First-principles data

1. RuNiCo<sub>2</sub> intermetallic (R3m, No. 160): MACE-MPA-0 (machine-learned potential) bulk modulus 224 GPa
2. scandium niobium selenide (ScNbSe<sub>4</sub>) (P-6m2, No. 187): optB86b-vdW density of states within about 0.2 eV of the Fermi level 1.033 states/eV per atom